Simulation summary

Mn<sub>4</sub>AlIn<sub>3</sub> [I4/mmm] / DFT-PBEsol / mixing energy relative to MnAl and MnIn in the P4/mmm structure 45.37 meV/atom / Poisson's ratio (Voigt–Reuss–Hill average) 0.263 / longitudinal sound speed in the polycrystalline material 4.992 km/s / transverse wave speed c<sub>T</sub> in a polycrystalline solid 2.832 km/s / Debye temperature from elastic constants 376.5 K